Computed values

| compound | symmetry | system | theory | proportion of lattice thermal conductivity due to interband phonon tunnelling at 300 K (Boltzmann transport, machine-learned interatomic potential) [%] | MLIP-BTE ratio of four-phonon to total scattering for heat-conducting modes at T = 300 K [%] | phonon MFP at 50% of cumulative κL at 300 K from the Boltzmann transport equation with an MLIP [nm] | a-axis lattice thermal conductivity at 300 K (BTE, machine-learned potential) [W m⁻¹ K⁻¹] | κ_lat along the b axis at 300 K from the phonon Boltzmann equation with a machine-learned potential [W m⁻¹ K⁻¹] | c-axis κ_lat at 300 K from Boltzmann transport with a machine-learned force field [W m⁻¹ K⁻¹] |
|---|---|---|---|---|---|---|---|---|---|
| Cr₃Ni₂Cs₂O₁₂ | #198 | temperature: 300 | Boltzmann equation in PET-OMat, on a structure that the potential relaxed and DFT didn't | 41.43 | 8.3 | 26.7 | 1.02 | 1.02 | 1.02 |
| Be₂SiO₄ | #148 | temperature: 300, grain: 20 | Boltzmann equation in PET-MAD, on a structure that the potential relaxed and DFT didn't | 1.50 | 2.5 | 180.5 | 49.53 | 49.53 | 81.02 |